First-principles data

We ran r²SCAN on GeSn2SiO8 in Cmm2, no. 35 (remark: doubtful: it includes the strain energy of another functional's geometry) and found that its ΔEf is -2.1 eV atom⁻¹.
We ran GGA-PBEsol on LiInO in P4/mmm, no. 123 (remark: doubtful: it includes the strain energy of another functional's geometry) and found that its ΔEf is -1.2 eV atom⁻¹.